Computed values

Hg2GeSe (space group P-3m1) by r2SCAN+rVV10 -> computed band gap 0.00 eV
Rb2KTlCl4 (space group R3m) by r2SCAN+rVV10 -> volume 28.1 Å³ per atom
NbOCl3·H2O (space group P21/c) by HSE -> computed least direct gap 4.19 eV
CaNbN2 (space group R-3m) by PBEsol, quasi-harmonic to first order -> mean linear thermal expansion at 300 K by PBEsol 10.6 10⁻⁶/K, mean linear thermal expansion from 300 to 1000 K by PBEsol 12.0 10⁻⁶/K, mean Grüneisen parameter at 300 K by PBEsol 2.26
NaSrAg4 (space group F-43m) by anisotropic Eliashberg theory in PBEsol -> superconducting temperature by anisotropic Eliashberg theory 0.0 K
Li2PdSn2 (space group I41/amd) by r2SCAN, from the optical spectrum -> plasma energy of the free electrons 5.72 eV
Ta2O3Cl4 (space group Pnma) by an optimally tuned hybrid (PBE-based, with a spin-orbit correction) -> computed excess of the least direct gap over the band gap, by the optimally tuned hybrid 0.07 eV
Ca2PtO4 (space group Cmmm) by r²SCAN -> density 5.58 g/cm³, energy above competing phases 6 meV/atom, cohesive energy 5.24 eV/atom
trigonal Y2O2S by r²SCAN -> density 4.89 g/cm³, energy above competing phases -105 meV/atom, cohesive energy 6.89 eV/atom [experiment: density 4.86 g/cm³]
K2Si2O5 (space group Cc) by r2SCAN+rVV10 -> density 2.51 g/cm³, energy above competing phases -3 meV/atom, cohesive energy 5.63 eV/atom [experiment: K2Si2O5 (orthorhombic): density 2.46 g/cm³]
Y6NiCu5Si6 (space group P-62m) by GGA-PBEsol -> volume 17.9 Å³ per atom
CsAu (space group P63/mmc) by r2SCAN+rVV10 -> density 7.07 g/cm³, energy above competing phases 6 meV/atom, cohesive energy 2.61 eV/atom, states at Fermi level 0.31 per eV per atom [experiment: CsAu (CsCl type, Pm-3m): density 7.065 g/cm³]
rock-salt NaH by rev-vdW-DF2 -> density 1.43 g/cm³, energy above competing phases -252 meV/atom [experiment: density 1.36 g/cm³ (rock-salt)]
CaNiO3 (space group R-3) by r²SCAN -> static dielectric constant 12.5
LiW2N4H3 (space group R3m) by HSE06 with spin-orbit coupling -> spin splitting at the conduction edge in HSE06 37 meV, band gap with spin-orbit coupling in HSE06 1.33 eV, spin splitting at the valence edge in HSE06 482 meV, excess of the least direct gap over the band gap with spin-orbit coupling in HSE06 0.25 eV, valley splitting of the valence edge in HSE06 482 meV
CuScS2 (space group P3m1) by r²SCAN -> density-of-states mass of the holes 1.33 mₑ, holes' distance to the next band at their edge 0.00 eV